DFT results

the gas-phase dissociative electron attachment e⁻ + BMe2(O2CH) → BMe2 + O2CH⁻ / B2GP-PLYP-D3(BJ)//ωB97X-D3(BJ) (remark: not checked against measurements) / 0 K thermochemical threshold energy: 2.13 eV
the gas-phase reaction cyclo[C(CH2CH3)CH2CH2CH2CH] → cyclo[C(CH2CH3)CH2CH2CHCH] + H / a collision-limit estimate on ωB97M-V//PBE0-D3(BJ) with Lindemann falloff (remark: not checked against measurements) / lg(k_upper / s⁻¹) at 300 °C, 100 Pa of N2: -15.2
gas-phase dissociative electron attachment e⁻ + i-C3F7CN → CF3CF(CF2)CN⁻ (much stretched) + F, parent molecule: heptafluoroisobutyronitrile / r2SCAN-D4//ωB97X-D3(BJ) (remark: not checked against measurements) / 0 K thermochemical threshold energy: 2.37 eV
a-Al2O3/a-SiO2 stack, O vacancy (charge +2; 0.6 Å into the amorphous Al2O3 from the interface; nearest its centre are O at 2.5 Å, Al at 2.6 Å and O at 2.7 Å) in a stack / PBEsol on HSE06 geometries (remark: atoms' shifts narrowly missed their lab check; one small model of the interface) / defect-induced initial-state Si 2p core-level shift for one atom 2.8 Å from the defect center: 2.12 eV / initial-state O 1s BE shift due to the defect for the atom with the lower of 2 distinct values 2.9 Å from its center: 1.13 eV / initial-state contribution to the defect-induced O 1s binding-energy shift ΔEB of an individual atom 2.9 Å from the defect center (algebraically higher of 2 distinct shifts at that distance): 1.55 eV / defect-induced initial-state Si 2p core-level shift for one atom 3.0 Å from the defect center: 1.08 eV / defect-induced initial-state O 1s core-level shift for one atom 3.2 Å from the defect center: 1.29 eV / defect-induced initial-state Al 2p core-level shift for one atom 3.5 Å from the defect center: 1.19 eV
reaction CN* → C* + N* on Si-terminated TiSi(210) (axes b < c < a) / harmonic transition-state theory on optB88-vdW//rev-vdW-DF2 (remark: the same calculation in rev-vdW-DF2 missed its lab check on barriers; the surface itself rearranges) / log₁₀(k_−1/s⁻¹), reverse step, per site with θ = 1 for each reacting adsorbate, T = 300 °C: -2.4
electron-attachment-induced cleavage of vapor-phase MoOBr into neutral MoO and the atomic bromine anion / B2GP-PLYP-D3(BJ)//ωB97X-D3(BJ) (remark: not checked against measurements) / 0 K thermochemical threshold energy: 0.97 eV
the reaction Si(CH3)(OH)* → SiCH3* + OH* on Mo(110) / rev-vdW-DF2 (remark: this method missed its lab check) / activation barrier relative to the adsorbed reactant: 0.20 eV
aqueous cleavage of the Si-C bond of Si(OH)3-C≡CH (a cluster model of a low-k film, as made or after a plasma) by F⁻, 3 further explicit waters, etchant at 1 mol/L, associative path / PBE0-D3(BJ)/SMD//B3LYP-D4 (remark: this method missed its lab check; the change with temperature is unreliable; B3LYP-D4 and ωB97M-V disagree, so the saddle may be misplaced) / per-bond log10 TST rate (rate in s⁻¹) for 1 M etchant at T = 80 °C: 3.3
gas-phase ion-pair formation e⁻ + Rh(C5Me5) → Rh⁻ + C5Me5⁺ + e⁻ / B2GP-PLYP-D3(BJ)//ωB97X-D3(BJ) (remark: not checked against measurements; an atom's spin-orbit lowering may be too small) / 0 K thermochemical threshold energy: 8.85 eV
Ti/C co-substituted wurtzite Al0.67Sc0.33N (8.33% of cation sites Ti, 8.33% of anion sites C), stress-free, one quasi-random Al28Sc16Ti4C4N44 cell / r2SCAN+rVV10 / average Born dynamical charge of N transverse to the c axis: -2.86 e / mean Born dynamical charge of N along [0001] or [001] (c axis): -3.02 e / average Born dynamical charge of C transverse to the c axis: -2.93 e / mean Born dynamical charge of C along [0001] or [001] (c axis): -3.41 e
gas-phase dissociation NiCl2(NHMe2)⁻ → NiCl(NHMe2) + Cl⁻ / ωB97M-V//ωB97X-D3(BJ) (remark: not checked against measurements) / D(0 K): 1.70 eV
the reaction SiH2OH* → SiH2* + OH* on Ru(0001) / harmonic transition-state theory on RPBE//rev-vdW-DF2 (remark: a bond is so stretched that an adsorbate may be little more than its pieces; the barrier may be far too high, as the path may not begin at the reactant's lowest pose) / log10(kf/s⁻¹) at 200 °C: -2.4 / log10(kf/s⁻¹) at 300 °C: 0.1 / log10(kf/s⁻¹) at 400 °C: 1.8
gas-phase protolysis Ir(Me-amd)(CO)2 + N2H4 → Ir(NH2NH)(CO)2 + HMe-amd, HMe-amd: N,N'-dimethylacetamidine, Me-amd: N,N'-dimethylacetamidinate / transition-state theory with Eckart tunneling on PBE0-D3(BJ)//ωB97X-D3(BJ) (remark: the same calculation in ωB97M-V missed its lab check on rates; overstated, as the saddle lies below the reactants) / log10 k_HPL at 100 °C (k in cm³/molecule/s): -17.0 / log10 k_HPL at 200 °C (k in cm³/molecule/s): -15.1 / log10 k_HPL at 300 °C (k in cm³/molecule/s): -14.0 / log10 k_HPL at 400 °C (k in cm³/molecule/s): -13.7
TaN (P-6m2), Ag migration by the vacancy mechanism, on N's site, paired with a vacancy of N / optB86b-vdW on r2SCAN geometries (remark: not checked against measurements; an upper bound; activation energies built on it missed their lab check) / Em in the (001) plane: 3.59 eV / upper bound on the barrier to 3D long-range migration, Em: 4.61 eV / highest saddle-point energy for solute jumps, relative to the most stable solute–vacancy pair: 1.32 eV
β-trisilicon tetranitride (P6_3/m), point defect Si_{N}, charge +2, spin 1/2, on the N site with 3 Si at a mean 1.73 Å, about C1 symmetry, nucleus: Si with 4 N at 1.71 to 1.87 Å, 2.91 Å from the atom with the most spin / HSE06 hybrid DFT / spin density integrated over the atom's Voronoi cell: 0.006 electrons / atomic s spin population ρs (PAW sphere): 0.001 electrons / site-projected net spin of p character (PAW sphere): 0.002 electrons
wurtzite Zn0.833Ca0.167O, 180° domain wall, (11-20) wall plane, the armchair inversion boundary, one random arrangement of 240 sites / r2SCAN+rVV10 (remark: not checked against measurements) / σDW: 176 mJ/m² / mean domain-wall motion barrier (rigid planar wall, one step): 111 mJ/m²